Q: What does optB88-vdW//rev-vdW-DF2 give for the reaction Mo(N(CH3)2)(NH2)* → Mo(HN(CH3)2)(NH)* on Mo/N-terminated β-Mo2N(001) (remark: the same calculation in rev-vdW-DF2 missed its lab check)?
A: The energy barrier for the surface reaction from the adsorbed initial state is 2.13 eV.

Q: What does r2SCAN give for a substitutional carbon impurity at the oxygen site complexed with a substitutional tungsten impurity at the indium site in bixbyite indium sesquioxide (charge +1, C1 symmetry, atom: the defect's C, with 1 W, 3 In and 1 O as neighbours)?
A: The highest single-atom vibrational wavenumber with all other atoms frozen is 965 1/cm, the single-atom vibrational frequency along the axis of intermediate stiffness with all other atoms frozen is 471 1/cm and the Einstein wavenumber along the softest principal axis (all other atoms fixed) is 443 1/cm.